Relaxed structures from a DFT study of interstitial Au in Ge4SeS3 (P-1)

They can include metastable forms and reference structures, such as a clean host or a free molecule. Learned potentials proposed many of the starting structures, and made any amorphous part.

A periodic cell (AuGe72S54Se18, charge +3), relaxed in r2SCAN+rVV10:
145
Lattice="6.8548 8.5378 -10.6638 6.9353 8.5062 10.6651 10.3842 -8.4173 -10.6642" pbc="T T T"
Ge 14.588 1.161 -17.38
Ge 14.263 -0.89 -14.658
Ge 16.48 1.886 -14.638
Ge 13.072 4.782 -14.636
Ge 18.845 4.802 -14.594
Se 14.374 -3.414 -14.411
Se 13.196 2.245 -14.404
Se 18.981 2.28 -14.395
S 16.627 -0.516 -14.332
S 15.431 5.168 -14.279
S 21.198 5.182 -14.311
S 11.469 -3.402 -12.258
S 13.758 -0.58 -12.294
S 10.238 2.293 -12.277
S 16.064 2.284 -12.263
S 12.544 5.088 -12.283
S 18.365 5.027 -12.198
Ge 11.383 -0.994 -12.003
Ge 10.154 4.727 -11.999
Ge 13.715 1.827 -11.945
Ge 15.967 4.688 -11.927
Ge 12.461 7.498 -11.902
Ge 18.399 7.389 -11.625
Ge 11.462 1.289 -9.854
Ge 9.304 -1.679 -9.471
Ge 15.177 -1.729 -9.452
Ge 8.056 4.038 -9.535
Ge 13.908 4.015 -9.485
Ge 10.533 -7.351 -9.421
Ge 12.866 -4.616 -9.392
Ge 17.515 1.141 -9.388
Ge 19.711 3.99 -9.409
Ge 10.434 6.823 -9.414
Ge 16.23 6.825 -9.372
Ge 22.064 6.813 -9.353
S 12.797 -2.21 -9.168
S 9.188 0.757 -9.172
S 11.512 3.63 -9.192
S 10.467 -4.939 -9.073
S 15.156 0.715 -9.147
S 17.341 3.558 -9.098
S 8.055 6.437 -9.088
S 13.858 6.415 -9.075
S 10.356 9.23 -9.087
S 16.146 9.236 -9.07
S 21.958 9.235 -9.073
S 19.675 6.405 -9.047
S 12.364 0.546 -7.541
S 7.584 -4.976 -7.04
Se 9.839 -2.062 -6.995
S 6.382 0.686 -7.038
Se 8.544 3.643 -7.04
Se 14.397 3.57 -7.009
S 5.22 6.332 -6.998
S 10.981 6.392 -7.042
S 16.775 6.375 -7.039
Se 19.018 9.268 -6.96
Ge 11.047 3.995 -6.852
Se 7.456 9.238 -6.936
Se 13.23 9.233 -6.945
Ge 12.365 -1.787 -6.846
Ge 8.713 1.141 -6.842
Ge 14.632 1.053 -6.827
Ge 9.947 -4.594 -6.72
Ge 6.568 -1.722 -6.73
Ge 5.352 3.928 -6.718
Ge 16.905 3.972 -6.745
Ge 7.584 6.714 -6.697
Ge 13.355 6.715 -6.707
Ge 19.135 6.744 -6.69
Ge 9.961 9.604 -6.707
Ge 15.733 9.635 -6.701
Au 11.12 1.554 -5.857
Ge 5.039 1.864 -4.003
Ge 16.579 1.933 -3.954
Ge 7.246 4.652 -3.96
Ge 18.798 4.706 -3.966
Ge 9.648 7.548 -4.007
Ge 15.392 7.58 -3.976
Ge 11.854 10.332 -3.976
Ge 17.633 10.35 -3.987
Ge 14.223 13.244 -3.991
Ge 8.437 -0.974 -3.879
Ge 14.191 -0.951 -3.896
Ge 13.005 4.661 -3.87
Se 14.362 10.722 -3.752
Se 5.173 -0.655 -3.725
Se 16.702 -0.58 -3.716
S 7.406 2.245 -3.659
S 18.936 2.304 -3.666
Se 9.766 5.013 -3.75
Se 15.508 5.052 -3.693
S 12.013 7.925 -3.683
S 17.768 7.955 -3.672
S 16.592 13.607 -3.686
Ge 10.951 1.792 -3.485
Se 10.948 -0.653 -3.425
S 13.205 2.273 -3.336
S 2.257 -0.632 -1.603
S 4.54 2.186 -1.639
S 16.153 2.249 -1.556
S 6.854 5.047 -1.6
S 9.157 7.858 -1.633
S 14.894 7.928 -1.622
S 11.452 10.733 -1.603
S 13.725 13.562 -1.617
S 7.963 -0.56 -1.547
S 13.869 -0.626 -1.483
S 12.572 5.151 -1.548
S 10.191 2.333 -1.428
Ge 2.159 1.779 -1.31
Ge 7.761 1.853 -1.295
Ge 4.481 4.599 -1.27
Ge 6.774 7.472 -1.318
Ge 12.505 7.57 -1.318
Ge 14.797 10.34 -1.274
Ge 11.349 13.152 -1.294
Ge 16.05 4.662 -1.212
Ge 10.186 4.813 -1.249
Ge 9.097 10.277 -1.25
Ge 13.688 15.974 -1.235
Ge 13.848 1.768 -1.016
Ge 5.866 1.114 1.243
Ge 12.768 9.639 1.248
Ge 11.648 1.147 1.257
Ge 8.203 3.932 1.315
Ge 13.971 3.965 1.289
Ge 10.484 6.807 1.253
S 5.821 3.526 1.625
S 11.601 3.556 1.616
S 8.118 6.355 1.594
S 13.885 6.383 1.568
S 10.413 9.208 1.627
S 12.651 12.052 1.555
S 2.959 3.468 3.644
S 7.557 9.158 3.646
S 8.74 3.502 3.658
Se 5.202 6.361 3.709
Se 10.997 6.395 3.728
Se 9.775 12.052 3.741
Ge 5.32 3.837 3.985
Ge 11.105 3.872 3.987
Ge 7.711 6.755 3.957
Ge 9.92 9.536 4
Ge 9.598 7.471 6.689

A periodic cell (AuGe32S24Se8, charge -1), relaxed in r2SCAN+rVV10:
65
Lattice="2.3529 -11.3034 -0.0003 -11.5463 -0.0593 -0.0006 -3.515 2.8268 -10.6645" pbc="T T T"
Ge -5.76 1.044 -9.747
Ge -6.927 -7.371 -9.455
Ge -13.679 -1.916 -9.503
Ge -1.092 -7.495 -9.379
Ge -4.457 -4.753 -9.358
Ge -7.978 -1.748 -9.432
Ge -11.435 1.049 -9.426
Ge -10.274 -4.613 -9.303
S -13.778 0.515 -9.256
S -4.521 -2.347 -9.246
S -3.483 -7.903 -9.081
S -9.291 -7.812 -9.086
S -12.667 -5.121 -9.057
S -6.888 -4.972 -9.052
S -10.359 -2.151 -9.079
S -8.088 0.651 -9.134
S -4.811 0.358 -7.583
S -9.756 -5.008 -6.967
S -4.002 -4.978 -7.014
Se -1.701 -2.194 -6.982
Se -7.427 -2.138 -6.958
S -11.321 0.732 -7.046
Se -0.563 -7.9 -6.91
Se -6.451 -7.797 -6.938
Ge -4.857 -1.937 -6.915
Ge -2.482 0.858 -6.851
Ge -3.932 -7.593 -6.683
Ge -9.613 -7.444 -6.702
Ge -7.361 -4.655 -6.693
Ge -1.643 -4.719 -6.698
Ge -10.778 -1.618 -6.733
Ge -8.704 0.978 -6.734
Au -6.341 1.181 -5.987
Ge -7.64 -6.785 -3.982
Ge -1.881 -6.797 -3.954
Ge -11.033 -3.9 -4.002
Ge -5.306 -3.852 -3.993
Ge -3.086 -1.091 -4.044
Ge -9.878 -9.526 -3.944
Ge -8.833 -1.065 -3.908
Se -12.116 -0.762 -3.804
Se -10.919 -6.424 -3.715
Se -5.147 -6.392 -3.734
S -8.671 -3.494 -3.658
S -2.921 -3.505 -3.734
Ge -4.168 -9.341 -3.629
S -7.481 -9.174 -3.618
S -1.7 -9.178 -3.578
Se -6.361 -0.633 -3.608
S -0.011 -3.495 -1.651
S 1.235 -9.169 -1.567
S -8.037 -6.346 -1.585
S -2.314 -6.33 -1.595
S -5.744 -3.532 -1.609
S -3.425 -0.706 -1.63
S -9.259 -0.674 -1.534
Ge -2.404 -3.909 -1.377
Ge -1.156 -9.583 -1.255
Ge -8.132 -3.927 -1.306
Ge -11.636 -1.144 -1.29
Ge -7.081 -9.55 -1.195
S -4.7 -9.095 -1.205
Ge -10.393 -6.805 -1.217
Ge -4.706 -6.668 -1.171
Ge -5.777 -1.126 -1.142

A periodic cell (AuGe72S54Se18, charge -1), relaxed in r2SCAN+rVV10:
145
Lattice="6.8548 8.5378 -10.6638 6.9353 8.5062 10.6651 10.3842 -8.4173 -10.6642" pbc="T T T"
Ge 14.517 1.176 -17.374
Ge 14.252 -0.919 -14.662
Ge 16.467 1.87 -14.638
Ge 13.062 4.75 -14.626
Ge 18.813 4.804 -14.629
Se 14.382 -3.445 -14.415
Se 13.203 2.216 -14.385
Se 18.963 2.279 -14.409
S 16.616 -0.542 -14.342
S 15.422 5.126 -14.313
S 21.183 5.169 -14.339
S 11.47 -3.45 -12.278
S 13.758 -0.607 -12.294
S 10.242 2.262 -12.274
S 16.076 2.269 -12.269
S 12.554 5.051 -12.263
S 18.333 5.1 -12.259
Ge 11.381 -1.038 -11.99
Ge 10.158 4.696 -11.976
Ge 15.95 4.69 -11.961
Ge 13.723 1.802 -11.921
Ge 12.494 7.464 -11.87
Ge 18.267 7.522 -11.857
Ge 11.456 1.262 -9.9
Ge 15.208 -1.787 -9.492
Ge 10.451 -7.373 -9.415
Ge 12.86 -4.706 -9.404
Ge 9.292 -1.654 -9.432
Ge 17.583 1.128 -9.42
Ge 8.099 3.981 -9.432
Ge 13.862 3.988 -9.432
Ge 19.686 4.039 -9.417
S 12.81 -2.316 -9.252
Ge 10.434 6.8 -9.319
Ge 16.168 6.801 -9.321
Ge 21.974 6.852 -9.35
S 15.235 0.676 -9.233
S 10.441 -4.969 -9.084
S 9.201 0.761 -9.117
S 11.485 3.572 -9.146
S 17.337 3.559 -9.11
S 8.028 6.389 -9.086
S 19.589 6.453 -9.059
S 10.315 9.238 -9.148
S 21.869 9.269 -9.073
S 13.776 6.388 -9.023
S 16.051 9.214 -9.016
S 12.542 0.39 -7.698
S 7.564 -4.945 -6.989
Se 9.872 -2.071 -6.977
S 6.162 0.766 -7.028
Se 14.389 3.498 -6.978
S 5.175 6.343 -7.006
S 16.721 6.364 -6.989
S 10.834 6.574 -6.983
Ge 12.439 -1.882 -6.931
Ge 14.729 0.961 -6.919
Se 8.586 3.593 -6.944
Se 7.437 9.203 -6.936
Se 13.181 9.272 -6.918
Se 18.949 9.296 -6.918
Ge 9.963 9.53 -6.755
Ge 9.944 -4.596 -6.725
Ge 6.48 -1.584 -6.707
Ge 8.782 1.09 -6.714
Ge 5.358 3.934 -6.748
Ge 11.101 3.903 -6.738
Ge 16.888 3.952 -6.747
Ge 7.552 6.687 -6.716
Ge 13.19 6.743 -6.667
Ge 19.091 6.78 -6.693
Ge 15.694 9.631 -6.665
Au 11.247 1.434 -6.016
Ge 14.161 -0.965 -3.957
Ge 5.096 1.84 -3.958
Ge 16.542 1.924 -3.968
Ge 7.322 4.559 -3.957
Ge 18.8 4.67 -3.986
Ge 9.655 7.473 -3.97
Ge 15.387 7.556 -3.965
Ge 11.85 10.288 -3.973
Ge 17.645 10.313 -3.997
Ge 14.222 13.213 -3.995
Ge 8.405 -0.995 -3.886
Ge 12.999 4.667 -3.888
Se 16.681 -0.603 -3.758
Se 5.178 -0.681 -3.712
Ge 10.607 2.03 -3.708
S 18.922 2.266 -3.692
Se 9.818 4.935 -3.656
Se 15.524 5.038 -3.726
S 17.765 7.923 -3.663
Se 14.36 10.69 -3.739
S 16.594 13.578 -3.679
Se 10.883 -0.557 -3.636
S 7.476 2.178 -3.578
S 13.079 2.288 -3.57
S 12.008 7.888 -3.642
S 2.239 -0.661 -1.619
S 13.77 -0.564 -1.581
S 4.539 2.158 -1.616
S 16.059 2.233 -1.6
S 6.867 5.019 -1.601
S 9.144 7.863 -1.627
S 14.905 7.894 -1.601
S 11.453 10.732 -1.614
S 13.728 13.537 -1.633
S 8.007 -0.635 -1.505
S 12.631 5.081 -1.509
Ge 2.137 1.761 -1.338
Ge 13.661 1.854 -1.266
Ge 4.497 4.574 -1.277
Ge 6.769 7.444 -1.334
Ge 12.523 7.493 -1.269
Ge 9.078 10.292 -1.262
Ge 11.34 13.146 -1.324
Ge 13.662 15.953 -1.273
Ge 16.029 4.644 -1.245
Ge 14.8 10.309 -1.244
Ge 7.904 1.79 -1.137
S 10.286 2.216 -1.113
Ge 10.257 4.63 -1.087
Ge 5.843 1.101 1.248
Ge 11.536 1.209 1.17
Ge 10.453 6.796 1.239
Ge 8.194 3.908 1.335
Ge 13.958 4 1.343
Ge 12.754 9.619 1.308
S 10.353 9.221 1.539
S 12.665 12.062 1.542
S 5.797 3.52 1.599
S 8.085 6.337 1.567
S 13.864 6.425 1.605
S 11.576 3.614 1.673
S 2.945 3.441 3.641
S 7.586 9.147 3.615
S 8.715 3.504 3.692
Se 5.19 6.348 3.691
Se 10.922 6.414 3.744
Se 9.793 12.035 3.73
Ge 7.704 6.757 3.931
Ge 9.994 9.511 3.923
Ge 5.298 3.818 3.963
Ge 11.081 3.896 4.022
Ge 9.601 7.445 6.685

A periodic cell (AuGe32S24Se8, atomic moments summing to 0.6 μB), relaxed in r2SCAN+rVV10 with forces of up to 0.11 eV/Å left:
65
Lattice="2.3529 -11.3034 -0.0003 -11.5463 -0.0593 -0.0006 -3.515 2.8268 -10.6645" pbc="T T T"
Ge -5.793 1.107 -9.781
Ge -6.924 -7.367 -9.468
Ge -13.684 -1.905 -9.485
Ge -11.421 1.033 -9.451
Ge -1.093 -7.457 -9.403
Ge -4.478 -4.705 -9.378
Ge -7.987 -1.768 -9.435
Ge -10.28 -4.645 -9.328
S -4.532 -2.302 -9.211
S -13.762 0.53 -9.224
S -8.12 0.654 -9.161
S -3.489 -7.851 -9.104
S -9.281 -7.844 -9.096
S -12.677 -5.096 -9.062
S -6.903 -4.966 -9.077
S -10.361 -2.201 -9.089
S -4.845 0.405 -7.517
S -11.129 0.657 -7.063
Se -6.446 -7.755 -6.97
S -9.758 -5.03 -6.984
S -4.013 -4.97 -7.018
Se -1.708 -2.174 -6.963
Se -7.446 -2.128 -6.954
Se -0.578 -7.867 -6.924
Ge -4.885 -1.914 -6.872
Ge -2.549 0.91 -6.845
Ge -8.693 1.037 -6.788
Ge -9.619 -7.45 -6.708
Ge -3.916 -7.486 -6.706
Ge -7.37 -4.655 -6.707
Ge -1.636 -4.702 -6.698
Ge -10.765 -1.735 -6.734
Au -6.322 1.274 -5.95
Ge -7.665 -6.787 -3.981
Ge -11.036 -3.911 -3.996
Ge -5.291 -3.879 -3.999
Ge -3.065 -1.101 -4.02
Ge -9.901 -9.548 -3.948
Ge -1.901 -6.778 -3.927
Ge -8.819 -1.093 -3.929
Se -5.147 -6.424 -3.757
Se -12.103 -0.781 -3.784
Se -10.932 -6.44 -3.723
S -8.67 -3.509 -3.661
S -2.911 -3.505 -3.725
Ge -4.1 -9.457 -3.572
S -7.517 -9.181 -3.647
Se -6.331 -0.699 -3.576
S -1.728 -9.16 -3.493
S 1.23 -9.171 -1.561
S -8.045 -6.359 -1.594
S -2.323 -6.3 -1.576
S -5.729 -3.579 -1.605
S 0.003 -3.505 -1.64
S -9.26 -0.674 -1.559
S -3.413 -0.708 -1.592
Ge -2.394 -3.888 -1.367
S -4.698 -9.102 -1.293
Ge -8.129 -3.943 -1.31
Ge -11.62 -1.156 -1.285
Ge -7.113 -9.56 -1.245
Ge -1.138 -9.592 -1.166
Ge -10.407 -6.805 -1.226
Ge -4.716 -6.65 -1.207
Ge -5.767 -1.181 -1.105

A periodic cell (AuGe72S54Se18, atomic moments summing to 0.6 μB), relaxed in r2SCAN+rVV10:
145
Lattice="6.8548 8.5378 -10.6638 6.9353 8.5062 10.6651 10.3842 -8.4173 -10.6642" pbc="T T T"
Ge 14.548 1.184 -17.365
Ge 14.254 -0.912 -14.655
Ge 16.469 1.872 -14.63
Ge 13.071 4.768 -14.623
Ge 18.826 4.8 -14.604
Se 14.384 -3.437 -14.407
Se 13.199 2.231 -14.391
Se 18.969 2.272 -14.406
S 16.616 -0.537 -14.334
S 15.432 5.146 -14.293
S 21.193 5.166 -14.322
S 11.475 -3.426 -12.26
S 13.753 -0.597 -12.291
S 10.236 2.277 -12.27
S 16.067 2.272 -12.26
S 12.549 5.069 -12.264
S 18.348 5.07 -12.229
Ge 11.375 -1.013 -11.992
Ge 10.151 4.711 -11.984
Ge 13.711 1.814 -11.927
Ge 15.955 4.688 -11.944
Ge 12.48 7.482 -11.888
Ge 18.318 7.471 -11.776
Ge 11.434 1.295 -9.866
Ge 15.183 -1.75 -9.464
Ge 8.06 4.023 -9.481
Ge 10.47 -7.343 -9.411
Ge 12.854 -4.654 -9.388
Ge 9.285 -1.656 -9.431
Ge 17.527 1.146 -9.413
Ge 13.86 4.011 -9.431
Ge 19.669 4.035 -9.415
Ge 10.425 6.823 -9.363
Ge 16.195 6.813 -9.328
Ge 21.995 6.849 -9.344
S 12.792 -2.255 -9.21
S 15.173 0.706 -9.195
S 11.466 3.619 -9.155
S 10.441 -4.933 -9.07
S 9.161 0.774 -9.148
S 17.307 3.571 -9.104
S 8.024 6.431 -9.097
S 10.323 9.251 -9.121
S 21.89 9.272 -9.064
S 13.8 6.413 -9.037
S 19.605 6.452 -9.05
S 16.099 9.227 -9.027
S 12.449 0.463 -7.604
S 7.568 -4.943 -6.986
Se 9.84 -2.045 -6.961
S 6.242 0.748 -7.039
Se 14.359 3.544 -6.965
Se 8.535 3.632 -6.993
S 5.187 6.344 -6.996
S 16.73 6.371 -6.986
S 10.879 6.498 -7.014
Ge 12.393 -1.844 -6.885
Ge 14.671 1.015 -6.871
Se 20.147 3.639 -6.931
Se 7.433 9.228 -6.927
Se 13.188 9.269 -6.923
Se 18.969 9.293 -6.904
Ge 8.691 1.122 -6.777
Ge 11.049 3.964 -6.769
Ge 9.938 -4.575 -6.711
Ge 6.499 -1.633 -6.714
Ge 5.342 3.935 -6.747
Ge 16.873 3.96 -6.739
Ge 7.561 6.704 -6.717
Ge 13.243 6.742 -6.682
Ge 19.098 6.763 -6.682
Ge 9.951 9.58 -6.735
Ge 15.702 9.638 -6.674
Au 11.141 1.474 -5.957
Ge 5.088 1.847 -3.975
Ge 7.297 4.587 -3.956
Ge 18.804 4.683 -3.967
Ge 9.653 7.484 -3.99
Ge 15.385 7.565 -3.962
Ge 11.85 10.302 -3.972
Ge 17.637 10.334 -3.985
Ge 14.221 13.224 -3.991
Ge 8.425 -0.974 -3.868
Ge 14.173 -0.961 -3.915
Ge 16.555 1.93 -3.945
Ge 13.018 4.658 -3.866
Se 5.181 -0.673 -3.728
Se 16.695 -0.595 -3.741
S 18.934 2.28 -3.681
Se 9.805 4.941 -3.709
Se 15.53 5.042 -3.705
S 12.006 7.893 -3.663
S 17.761 7.939 -3.664
Se 14.359 10.699 -3.743
S 16.591 13.591 -3.684
Se 10.915 -0.568 -3.559
Ge 10.769 1.981 -3.575
S 7.467 2.197 -3.618
S 13.153 2.269 -3.473
S 2.25 -0.647 -1.611
S 4.551 2.164 -1.622
S 16.115 2.234 -1.562
S 6.869 5.022 -1.596
S 9.147 7.85 -1.632
S 14.897 7.903 -1.602
S 11.45 10.721 -1.607
S 13.726 13.545 -1.625
S 7.995 -0.601 -1.505
S 13.822 -0.601 -1.528
S 12.605 5.098 -1.511
Ge 2.152 1.77 -1.328
Ge 4.496 4.577 -1.267
Ge 6.771 7.448 -1.326
Ge 12.511 7.516 -1.29
Ge 9.082 10.277 -1.26
Ge 11.341 13.142 -1.309
Ge 13.671 15.962 -1.258
Ge 7.839 1.821 -1.2
Ge 13.75 1.817 -1.159
S 10.236 2.274 -1.221
Ge 10.216 4.71 -1.155
Ge 16.044 4.652 -1.219
Ge 14.794 10.32 -1.25
Ge 10.455 6.81 1.246
Ge 5.847 1.116 1.251
Ge 11.607 1.165 1.262
Ge 8.194 3.926 1.334
Ge 13.961 3.986 1.337
Ge 12.743 9.638 1.275
S 12.632 12.071 1.535
S 5.801 3.534 1.614
S 8.088 6.353 1.58
S 13.861 6.412 1.596
S 10.361 9.228 1.567
S 11.584 3.584 1.662
S 7.558 9.161 3.632
S 2.947 3.467 3.658
S 8.719 3.51 3.685
Se 5.178 6.372 3.716
Se 10.934 6.421 3.74
Ge 7.693 6.768 3.947
Ge 9.934 9.533 3.948
Ge 5.304 3.843 3.978
Ge 11.084 3.899 4.014
Ge 9.601 7.46 6.689

A periodic cell (AuGe32S24Se8, charge +2, atomic moments summing to 0.7 μB), relaxed in r2SCAN+rVV10 with forces of up to 0.13 eV/Å left:
65
Lattice="2.3529 -11.3034 -0.0003 -11.5463 -0.0593 -0.0006 -3.515 2.8268 -10.6645" pbc="T T T"
Ge -5.792 1.135 -9.854
Ge -6.934 -7.364 -9.504
Ge -11.421 1.053 -9.451
Ge -1.079 -7.416 -9.446
Ge -10.275 -4.678 -9.361
Ge -4.463 -4.702 -9.376
Ge -13.646 -1.906 -9.441
Ge -7.956 -1.844 -9.432
S -4.493 -2.303 -9.173
S -13.736 0.542 -9.152
S -8.09 0.604 -9.197
S -9.276 -7.861 -9.093
S -3.478 -7.83 -9.143
S -12.677 -5.064 -9.077
S -6.901 -4.976 -9.109
S -10.326 -2.247 -9.104
S -4.919 0.455 -7.49
S -10.916 0.594 -7.075
Se -0.612 -7.823 -6.955
Se -6.442 -7.731 -7.02
S -9.762 -5.037 -7.005
S -3.975 -5.021 -6.989
Se -7.429 -2.13 -6.954
Se -1.659 -2.156 -6.934
Ge -8.612 1.089 -6.884
Ge -3.925 -7.445 -6.787
Ge -4.885 -1.889 -6.843
Ge -2.651 0.973 -6.802
Ge -9.656 -7.437 -6.686
Ge -7.375 -4.668 -6.723
Ge -1.574 -4.694 -6.698
Ge -10.683 -1.824 -6.748
Au -6.281 1.361 -5.851
Ge -7.713 -6.763 -3.972
Ge -11.042 -3.907 -4.003
Ge -5.264 -3.888 -4.029
Ge -3.069 -1.119 -3.99
Ge -9.946 -9.559 -3.948
Ge -1.937 -6.743 -3.912
Ge -8.851 -1.099 -3.932
Se -5.173 -6.424 -3.778
S -7.573 -9.172 -3.677
Se -10.958 -6.444 -3.743
S -8.673 -3.496 -3.663
S -2.893 -3.507 -3.703
Se -12.129 -0.783 -3.737
Ge -4.033 -9.592 -3.495
Se -6.355 -0.742 -3.498
S -1.767 -9.14 -3.423
S 1.196 -9.162 -1.561
S -8.064 -6.361 -1.601
S -2.332 -6.284 -1.571
S -5.725 -3.615 -1.613
S 0.013 -3.524 -1.632
S -9.3 -0.669 -1.582
S -3.444 -0.698 -1.544
S -4.761 -9.068 -1.425
Ge -2.372 -3.885 -1.35
Ge -7.201 -9.558 -1.308
Ge -4.737 -6.577 -1.254
Ge -8.129 -3.946 -1.311
Ge -11.625 -1.194 -1.263
Ge -10.436 -6.787 -1.245
Ge -1.145 -9.587 -1.087
Ge -5.765 -1.267 -1.013

A periodic cell (AuGe72S54Se18, charge +2, atomic moments summing to 0.7 μB), relaxed in r2SCAN+rVV10:
145
Lattice="6.8548 8.5378 -10.6638 6.9353 8.5062 10.6651 10.3842 -8.4173 -10.6642" pbc="T T T"
Ge 17.354 0.634 -20.047
Ge 14.57 1.115 -17.324
Ge 14.252 -0.877 -14.617
Ge 16.471 1.875 -14.584
Ge 13.102 4.726 -14.628
Ge 18.845 4.772 -14.614
Se 14.362 -3.419 -14.38
Se 13.22 2.207 -14.363
Se 18.984 2.247 -14.376
S 16.619 -0.536 -14.309
S 15.461 5.099 -14.306
S 21.217 5.142 -14.309
S 11.392 -3.356 -12.299
S 13.754 -0.592 -12.256
S 12.599 5.049 -12.255
S 18.36 5.084 -12.25
S 10.312 2.235 -12.224
S 16.077 2.266 -12.221
Ge 11.351 -0.937 -11.974
Ge 13.708 1.827 -11.875
Ge 10.222 4.649 -11.937
Ge 15.975 4.687 -11.945
Ge 12.551 7.455 -11.882
Ge 18.297 7.499 -11.882
Au 11.414 -5.736 -10.434
Ge 9.423 -1.782 -9.367
Ge 15.175 -1.593 -9.387
Ge 11.621 1.142 -9.359
Ge 8.141 3.941 -9.393
Ge 13.89 4.005 -9.423
Ge 19.686 3.986 -9.404
Ge 16.223 6.825 -9.359
Ge 13.354 -4.423 -9.32
Ge 17.451 1.159 -9.348
Ge 10.496 6.744 -9.299
Ge 21.965 6.724 -9.317
S 12.824 -2.112 -9.059
S 11.532 3.559 -9.064
S 17.328 3.565 -9.071
S 21.936 9.135 -9.05
S 16.131 9.236 -9.053
S 10.029 -4.535 -9.006
S 9.273 0.759 -9.037
S 15.072 0.784 -9.035
S 8.075 6.4 -8.998
S 13.836 6.422 -9.042
S 19.608 6.389 -9.032
S 10.428 9.151 -9.032
S 6.444 0.615 -7.001
S 12.2 0.696 -7.005
S 5.215 6.267 -6.966
S 10.996 6.344 -6.951
S 16.748 6.387 -7.005
S 7.521 -5.023 -6.904
Se 9.815 -2.017 -6.851
Se 8.607 3.604 -6.919
Se 14.391 3.608 -6.939
Se 19.01 9.248 -6.938
Se 7.455 9.255 -6.932
Se 13.236 9.252 -6.886
Ge 9.918 -4.602 -6.651
Ge 6.615 -1.792 -6.737
Ge 12.338 -1.691 -6.676
Ge 8.804 1.044 -6.704
Ge 14.542 1.094 -6.673
Ge 5.385 3.862 -6.697
Ge 11.122 3.943 -6.689
Ge 16.895 3.988 -6.713
Ge 13.366 6.721 -6.67
Ge 19.106 6.741 -6.671
Ge 9.982 9.584 -6.686
Ge 15.741 9.646 -6.683
Ge 7.564 6.687 -6.615
Ge 5.103 1.81 -4.037
Ge 10.795 1.872 -3.972
Ge 16.553 1.915 -4.001
Ge 12.979 4.667 -3.96
Ge 18.797 4.738 -3.966
Ge 15.398 7.621 -3.981
Ge 8.466 -1.039 -3.935
Ge 14.193 -0.997 -3.94
Ge 7.267 4.619 -3.928
Ge 9.648 7.538 -3.941
Ge 11.866 10.316 -3.909
Ge 17.648 10.364 -3.943
Ge 14.249 13.226 -3.943
Se 15.5 5.079 -3.793
Se 5.22 -0.698 -3.72
Se 10.968 -0.642 -3.705
Se 16.715 -0.592 -3.724
S 13.154 2.262 -3.667
S 18.96 2.287 -3.68
Se 9.762 5.011 -3.686
S 17.774 7.961 -3.67
Se 14.373 10.713 -3.679
S 7.425 2.215 -3.634
S 12.012 7.91 -3.626
S 16.621 13.57 -3.638
S 16.023 2.291 -1.679
S 2.271 -0.66 -1.595
S 8.056 -0.632 -1.561
S 13.812 -0.586 -1.577
S 4.554 2.168 -1.621
S 10.327 2.192 -1.594
S 6.823 5.029 -1.557
S 12.637 5.053 -1.589
S 9.144 7.854 -1.583
S 14.935 7.886 -1.608
S 11.46 10.721 -1.552
S 13.735 13.572 -1.571
Ge 2.316 1.641 -1.535
Ge 7.957 1.781 -1.27
Ge 13.66 1.835 -1.311
Ge 4.471 4.633 -1.267
Ge 15.928 4.732 -1.342
Ge 6.759 7.469 -1.29
Ge 12.553 7.471 -1.278
Ge 11.337 13.142 -1.287
Ge 13.645 15.961 -1.275
Ge 10.275 4.604 -1.203
Ge 9.091 10.273 -1.224
Ge 14.885 10.295 -1.197
Ge 11.635 1.158 1.246
Ge 5.927 1.079 1.301
Ge 10.527 6.751 1.261
Ge 12.851 9.561 1.316
Ge 14.096 3.845 1.37
Ge 8.247 3.911 1.352
S 11.572 3.537 1.622
S 8.153 6.324 1.597
S 13.981 6.27 1.576
S 10.465 9.168 1.607
S 12.722 11.982 1.601
S 5.816 3.515 1.654
S 2.978 3.462 3.678
S 8.701 3.512 3.708
Se 11.022 6.356 3.742
S 7.601 9.135 3.663
Se 9.81 12.002 3.737
Se 5.246 6.375 3.758
Ge 11.099 3.831 3.967
Ge 5.357 3.853 4.048
Ge 7.76 6.735 3.955
Ge 9.966 9.484 3.959
Ge 9.666 7.398 6.644
